Relaxed structures from a DFT study of Si on Al's site in ScAl7N8 (Cm)

They can include metastable forms and reference structures, such as a clean host or a free molecule. Learned potentials proposed many of the starting structures, and made any amorphous part.

A periodic cell (Al27N32Sc4Si, charge -3), relaxed in r2SCAN with forces of up to 0.18 eV/Å left:
64
Lattice="-5.0116 6.3218 5.4805 5.0116 6.3218 -5.4805 -5.0257 6.3218 -5.484" pbc="T T T"
Al -0.029 11.056 -8.243
N -0.673 9.496 -7.453
Al -2.545 9.559 -7.313
N -0.65 12.644 -7.306
Al -2.543 15.732 -7.316
Si -2.552 12.644 -7.149
Al -4.958 9.514 -5.467
Sc -0.024 9.468 -5.518
N 2.057 9.544 -5.46
Sc -4.66 12.644 -5.46
Al -0.023 12.644 -5.452
Al -4.959 15.775 -5.467
N -3.031 9.381 -5.441
N -3.032 15.911 -5.445
Al 2.552 7.905 -4.649
Al -2.477 7.841 -4.519
N -0.59 7.793 -4.501
N -5.6 7.985 -4.548
N -5.61 10.967 -4.518
Al -2.534 11.023 -4.517
N -0.617 11.131 -4.525
N -5.609 14.322 -4.518
Al -2.531 14.273 -4.518
N -5.6 17.305 -4.549
N -3.227 12.649 -4.059
N 1.967 4.801 -2.865
N 1.967 7.846 -2.866
Al -5.041 7.911 -2.762
Al -4.918 11.039 -2.788
Al 0.002 11.06 -2.762
Al -4.921 14.25 -2.787
N -3.114 4.811 -2.709
Al 0.073 4.809 -2.732
N -3.114 7.834 -2.71
Al 0.073 7.836 -2.732
N -3.069 10.769 -2.591
N -3.071 14.515 -2.593
Al -2.596 12.643 -2.192
N -5.682 9.472 -1.973
N -0.662 12.645 -2.033
N -0.63 6.322 -1.931
N -0.487 3.206 -1.833
Al -2.409 3.301 -1.77
Al -2.48 6.323 -1.793
Al -2.408 9.341 -1.766
N -0.486 9.44 -1.833
Al -7.449 12.645 -1.831
N -5.532 12.644 -1.844
N -3.021 12.645 -0.116
Sc -0.04 12.645 -0.093
N -3.089 6.322 0.034
N -2.954 9.423 0.024
Sc -5.036 9.499 -0.037
N -7.989 12.644 -0.018
Al -4.951 12.645 -0.011
Al -2.46 11.063 0.831
Al -2.438 4.75 0.965
N -5.627 7.836 0.955
Al -2.437 7.893 0.966
Al -7.488 11.126 0.962
N -5.601 11.175 0.978
Al -5.01 7.908 2.719
N -3.089 4.746 2.766
N -3.089 7.901 2.767

A periodic cell (Al27N32Sc4Si, charge -2, atomic moments summing to 0.4 μB), relaxed in r2SCAN with forces of up to 0.16 eV/Å left:
64
Lattice="-5.0116 6.3218 5.4805 5.0116 6.3218 -5.4805 -5.0257 6.3218 -5.484" pbc="T T T"
Al -0.022 11.051 -8.25
N -0.674 9.496 -7.455
Al -2.539 9.522 -7.33
Si -2.563 12.645 -7.286
N -0.669 12.645 -7.332
Al -2.538 15.767 -7.33
N -3.029 9.432 -5.453
Al -4.968 9.518 -5.468
Sc -0.018 9.469 -5.525
Sc -4.667 12.645 -5.471
Al -0.041 12.645 -5.46
Al -4.967 15.772 -5.467
N -3.029 15.857 -5.453
N 2.059 9.544 -5.445
Al 2.559 7.909 -4.645
N -5.595 7.99 -4.551
N -5.595 17.3 -4.551
N -0.586 7.798 -4.505
Al -2.477 7.855 -4.526
N -5.605 10.981 -4.524
N -0.618 11.129 -4.525
N -5.604 14.308 -4.523
Al -2.51 10.996 -4.423
Al -2.51 14.294 -4.423
N -3.196 12.645 -4.108
N 1.972 4.804 -2.84
N 1.972 7.842 -2.84
Al -5.033 7.917 -2.77
Al -4.935 11.041 -2.782
Al 0.007 11.065 -2.76
Al -4.936 14.249 -2.782
N -3.112 4.8 -2.715
Al 0.054 4.804 -2.735
N -3.112 7.847 -2.714
Al 0.054 7.841 -2.735
N -3.079 10.789 -2.568
N -3.08 14.501 -2.568
Al -2.599 12.645 -2.164
N -5.685 9.471 -1.974
N -0.666 12.645 -2.028
N -0.636 6.323 -1.935
N -0.487 3.202 -1.834
Al -2.41 3.299 -1.756
Al -2.488 6.323 -1.802
Al -2.409 9.347 -1.756
N -0.487 9.443 -1.834
Al -7.445 12.645 -1.832
N -5.529 12.645 -1.843
N -3.018 12.644 -0.09
Sc -0.038 12.645 -0.091
N -3.105 6.323 0.024
N -2.953 9.423 0.035
Sc -5.029 9.498 -0.044
N -7.985 12.645 -0.02
Al -4.95 12.645 -0.01
Al -2.453 11.058 0.835
Al -2.437 4.762 0.958
N -5.63 7.839 0.956
Al -2.437 7.883 0.958
Al -7.488 11.113 0.954
N -5.598 11.17 0.976
Al -5.005 7.902 2.72
N -3.089 4.753 2.762
N -3.089 7.892 2.762

A periodic cell (Al27N32Sc4Si, charge -1), relaxed in r2SCAN with forces of up to 0.31 eV/Å left:
64
Lattice="-5.0116 6.3218 5.4805 5.0116 6.3218 -5.4805 -5.0257 6.3218 -5.484" pbc="T T T"
Al 0.025 11.066 -8.241
N -0.646 9.558 -7.425
N -0.507 12.709 -7.377
Al -2.524 9.491 -7.327
Al -2.464 12.661 -7.32
Al -2.516 15.775 -7.338
N 2.054 6.343 -5.476
Sc -0.007 9.41 -5.494
N -3.026 9.468 -5.457
N 2.083 9.475 -5.456
N -2.933 12.647 -5.498
Al -5 15.814 -5.51
N -3.048 15.811 -5.49
Al -4.975 9.5 -5.367
Sc -5.019 12.626 -5.39
Al -2.46 7.849 -4.566
Al -2.444 11.076 -4.555
N -0.554 11.142 -4.551
Al -2.441 14.232 -4.557
N -0.598 7.718 -4.514
Al 2.543 7.903 -4.523
N -5.606 14.359 -4.534
N -5.597 17.297 -4.518
N -5.557 7.956 -4.408
N -5.588 10.958 -4.365
Al 0.007 7.843 -2.757
Si -4.988 7.873 -2.754
N -3.035 11.059 -2.767
Al 0.025 11.08 -2.772
Al -4.989 14.347 -2.784
N -3.099 4.732 -2.697
N 1.942 4.769 -2.718
N -3.184 7.891 -2.734
N 1.902 7.874 -2.737
N -3.069 14.275 -2.744
Al 0.024 4.758 -2.648
Al -4.983 11.069 -2.454
N -5.664 9.237 -2.03
N -0.624 12.651 -1.985
N -0.545 9.471 -1.878
Al -2.516 12.651 -1.865
N -5.614 12.872 -1.918
Al -2.428 3.167 -1.804
Al -2.511 6.305 -1.81
N -0.636 6.334 -1.848
Al -2.463 9.515 -1.833
Al -7.468 12.684 -1.849
N -0.515 3.15 -1.731
Sc -5.002 9.651 -0.079
Al -5.008 12.417 -0.118
N -3.028 6.318 0.032
Al -4.976 6.358 0.03
N -2.916 9.48 -0.009
N -7.999 12.623 -0.018
Sc -0.03 12.637 -0.045
Al -2.468 7.933 0.94
Al -2.469 11.058 0.923
Al -2.439 4.721 0.977
N -5.595 7.842 0.961
Al -7.492 11.071 0.959
N -5.666 11.143 1.168
Al -5.001 7.916 2.718
N -3.107 7.924 2.738
N -3.073 4.749 2.77

A periodic cell (Al27N32Sc4Si, charge -2, atomic moments summing to 0.5 μB), relaxed in r2SCAN with forces of up to 0.31 eV/Å left:
64
Lattice="-5.0116 6.3218 5.4805 5.0116 6.3218 -5.4805 -5.0257 6.3218 -5.484" pbc="T T T"
Al -0.002 11.022 -8.274
N -0.646 9.477 -7.44
N -0.619 12.533 -7.378
Al -2.533 9.491 -7.33
Al -2.494 12.625 -7.316
Al -2.566 15.839 -7.32
Al 0.023 6.324 -5.465
Sc -4.999 6.47 -5.456
N -2.988 9.519 -5.464
Sc -0.01 9.538 -5.498
N 2.084 9.458 -5.455
N -2.992 12.669 -5.484
Al -5.017 15.827 -5.483
N -3.068 15.807 -5.464
N 1.991 6.357 -5.442
Al -4.973 9.334 -5.427
Al -2.475 7.903 -4.579
Al -2.444 11.12 -4.552
N -0.586 7.837 -4.527
N -5.583 10.927 -4.528
N -0.56 11.24 -4.546
Al -2.489 14.222 -4.506
N -5.591 14.317 -4.515
N -5.603 17.313 -4.539
Al 2.585 7.926 -4.44
N -5.575 7.988 -4.117
Al 0.002 4.766 -2.78
N -3.089 7.922 -2.764
Al 0.002 7.9 -2.76
Al -5.001 11.066 -2.769
Al 0.007 11.119 -2.77
N -3.101 4.736 -2.738
N 1.904 4.75 -2.743
N 1.888 7.899 -2.678
N -3.09 11.058 -2.733
Al -5.003 14.246 -2.745
N -3.109 14.247 -2.694
Si -4.945 7.931 -2.346
N -0.643 6.34 -1.981
N -5.734 9.591 -1.977
Al -2.516 6.33 -1.855
N -0.535 9.494 -1.864
N -0.663 12.599 -1.912
Al -2.446 3.179 -1.816
N -0.568 3.249 -1.821
Al -2.448 9.488 -1.829
Al -2.515 12.646 -1.824
Al -7.469 12.654 -1.837
N -5.546 12.658 -1.848
Al -4.953 6.535 -0.076
Sc -4.993 9.339 -0.066
N -2.957 6.304 0.013
Sc -0.044 6.294 -0.03
N -2.895 9.511 -0.002
N -7.934 12.635 -0.012
Al -2.44 4.716 0.945
Al -2.455 7.926 0.924
Al -7.459 11.07 0.924
Al -2.45 11.069 0.936
N -5.588 11.152 0.945
N -5.658 7.827 1.146
N -3.102 4.778 2.739
N -3.065 7.898 2.74
Al -4.998 7.901 2.896

A periodic cell (Al27N32Sc4Si, atomic moments summing to 0.5 μB), relaxed in r2SCAN with forces of up to 0.13 eV/Å left:
64
Lattice="-5.0116 6.3218 5.4805 5.0116 6.3218 -5.4805 -5.0257 6.3218 -5.484" pbc="T T T"
Al 0.022 11.042 -8.229
N -0.644 9.513 -7.411
N -0.511 12.724 -7.372
Al -2.528 9.48 -7.319
Al -2.468 12.652 -7.319
Al -2.542 15.768 -7.334
N 2.019 6.329 -5.461
Sc -0.002 9.441 -5.48
N -3.04 9.468 -5.456
N 2.083 9.464 -5.457
N -2.937 12.641 -5.496
Al -5.002 15.792 -5.477
N -3.043 15.802 -5.48
Al -4.984 9.488 -5.404
Sc -5.022 12.627 -5.438
Al -2.48 7.863 -4.556
N -0.608 7.76 -4.498
Al 2.54 7.9 -4.516
Al -2.455 11.073 -4.55
N -0.569 11.147 -4.532
Al -2.453 14.216 -4.542
N -5.602 14.319 -4.499
N -5.6 17.283 -4.503
N -5.571 7.963 -4.398
N -5.594 10.958 -4.42
Al 0.02 11.073 -2.755
N -3.098 4.719 -2.704
Al 0.013 4.753 -2.694
N 1.934 4.757 -2.717
Si -4.999 7.898 -2.746
N -3.198 7.901 -2.723
Al 0.005 7.852 -2.74
N 1.903 7.87 -2.729
N -3.048 11.046 -2.748
N -3.082 14.244 -2.727
Al -4.998 14.268 -2.739
Al -4.967 11.029 -2.604
N -5.659 9.309 -2.017
N -0.626 12.639 -1.956
N -0.653 6.322 -1.891
N -0.54 9.464 -1.852
Al -2.515 12.64 -1.85
N -0.523 3.147 -1.768
Al -2.438 3.151 -1.808
Al -2.528 6.299 -1.816
Al -2.454 9.504 -1.816
Al -7.475 12.654 -1.831
N -5.586 12.713 -1.85
Al -4.978 6.347 0.038
N -3.033 6.312 0.031
N -2.917 9.466 0.006
Sc -4.997 9.569 -0.044
Al -4.982 12.54 -0.017
N -8 12.627 -0.003
Sc -0.024 12.629 -0.019
Al -2.463 11.043 0.939
Al -2.451 4.716 0.969
N -5.597 7.825 0.982
Al -2.462 7.913 0.954
Al -7.498 11.068 0.958
N -5.647 11.154 1.074
Al -4.991 7.895 2.736
N -3.075 4.738 2.772
N -3.089 7.897 2.756
